monoclinic hafnia in P21/c, no. 14, aluminum dopant on a hafnium site complexed with an oxygen vacancy, O site with 4 Hf ligands, mean bond length 2.20 Å, net spin moment 0 μB when the charge is -1 and 1 μB when it is -2 | DD-r2SCAN (remark: the pair isn't bound at some charges; the host also self-traps holes; such values missed their lab check) | vertical luminescence energy for valence-band hole capture, initial defect charge -2: 5.18 eV